| compound | symmetry | case | theory | remark | result |
|---|---|---|---|---|---|
| MgTiCu2Ga2 | P-3m1, No. 164 | keeping the MgScCu2Ga2 lattice | PBEsol | - | resistivity from phonons at 300 K (in the basal plane) 14.71 μΩ cm; resistivity from phonons at 300 K (along c) 14.67 μΩ cm; electron-phonon coupling constant λ 0.240; electrons' mean free path at 300 K 10.05 nm |
| Zr2AuCu | P4/mmm, No. 123 | - | HISS+SOC | doubtful: it relaxed to a cell whose proportions differ from the given one's by over 8% | volume 18.6 Å³/atom |